Calculations on Y2ScInN4 (Pmmm) with r2SCAN yield a volume of 13.5 Å³ per atom.
With MACE-MPA-0 (machine-learned potential), we obtain for tetragonal FePt6Au (I4/mmm, No. 139) a volume of 15.6 Å³ per atom.
With rVV10, we obtain for monoclinic HfTaSeTe3 (Pm, No. 6) ((001) plane strained biaxially by -2%) a volume of 27.5 Å³ per atom.
Calculations on Mg6MnO8 (Fm-3m) (+0.5% uniaxial strain along [001]) with PBEsol yield a volume of 9.8 Å³ per atom.
Calculations on C3Si (Pmma) (+1.5% biaxial strain in the (001) plane) with Tersoff (force field) (remark: doubtful: it relaxed to a cell whose proportions differ from the given one's by over 8%) yield a volume of 8.9 Å³ per atom.
Calculations on NiTa2Se6 (C2/m) (at 1 GPa) with r2SCAN+rVV10 yield a volume of 21.3 Å³ per atom.
Calculations on tetragonal Zn2InSb2 (I4/mmm, No. 139) with vdW-DF3-opt1 yield a volume of 24.2 Å³ per atom.
Calculations on Sn2Si5C (I-4) (+2.4% biaxial strain in the (001) plane) with r2SCAN yield a volume of 20.4 Å³ per atom.